Calculated properties

beta-Si3N4, carbon on the silicon site (C_Si), neutral defects, 1 × 10²⁰ cm⁻³, directionally averaged | PBEsol (partly with r2SCAN force constants) + T-matrix and Boltzmann transport (remark: the same calculation in r2SCAN missed its lab check; this method makes the pure crystal's conductivity far too high) | lattice thermal conductivity (T = 300 K, boundary mean free path Λb = 20 nm): 19.9 W/(m K) | lattice thermal conductivity (T = 300 K, boundary mean free path Λb = 100 nm): 45.3 W/(m K) | lattice thermal conductivity (T = 300 K, boundary mean free path Λb = 1000 nm): 89.4 W/(m K)
bromellite (BeO), sulfur on the oxygen site (S_O), uncharged defects, mean over crystal directions | r2SCAN + T-matrix and Boltzmann transport (remark: this method missed its lab check) | κ_lat(300 K) at a defect concentration of 1×10¹⁷ cm⁻³: 353 W/(m K) | kL (300 K, defect conc. 1e18 cm⁻³): 350 W/(m K) | lattice thermal conductivity at room temperature for a defect concentration of 1 × 10¹⁹ cm⁻³: 325 W/(m K) | lattice thermal conductivity κL (300 K, 1e20 defects/cm³): 213 W/(m K) | lattice thermal conductivity (LTC) with 1 × 10^21 defects/cm^3 at room temperature: 88.3 W/(m K)